Nb$_2$Mo (I4/mmm) | r2SCAN meta-GGA | ħω_p 7.28 eV | root-mean-square Fermi velocity 6.38 ×10⁵ m/s | figure of merit ρ$_{0λ}$ 6.48 ×10⁻¹⁶ Ω m² | lowest plasma frequency ω$_p$ 6.29 eV | maximum plasma energy ħω_p 7.74 eV | ρλ product along the best axis 5.74 ×10⁻¹⁶ Ω m²
lithium orthotantalate (Pmn2$_1$) | r2SCAN meta-GGA | effective mass of electrons 0.71 mₑ